First-principles data

Formula  Space group  Functional  V/N [Å3/atom]
orthorhombic La1 Na1 Nb4 O12  #25  DFT-r2SCAN  13.4